Simulation summary

GaBPSb in I2₁2₁2₁
functional: r²SCAN+SOC
remark: doubtful: the gap is so narrow that the bands may be inverted
hole effective mass (harmonic mean over directions): 0.188 m_e

Ba₂AuBi in Fm3̄m
functional: HSE06
computed direct gap Eg,dir: 1.185 eV